Calculated properties

## cubic Li$_{13}$P$_{4}$N$_{10}$Cl$_{3}$ (Fm-3m)
DFT-r2SCAN results
EFG tensor eigenvalue V$_{zz}$ for P: -5.62 ×10²¹ V/m²
P-site field-gradient asymmetry parameter: 0.00
EFG tensor eigenvalue V$_{zz}$ for Cl: -3.51 ×10²¹ V/m²
Cl-site field-gradient asymmetry parameter: 0.00
size of the Cl NMR quadrupolar coupling C$_{Q}$: 6.94 MHz
highest zero-field quadrupole resonance frequency of the Cl nuclei: 3.47 MHz

## monoclinic La$_{5}$NbN$_{6}$ (C2/m)
DFT-r2SCAN results
EFG tensor eigenvalue V$_{zz}$ for Nb: 4.15 ×10²¹ V/m²
Nb-site field-gradient asymmetry parameter: 0.14
size of the Nb NMR quadrupolar coupling C$_{Q}$: 32.1 MHz
highest zero-field quadrupole resonance frequency of the Nb nuclei: 5.34 MHz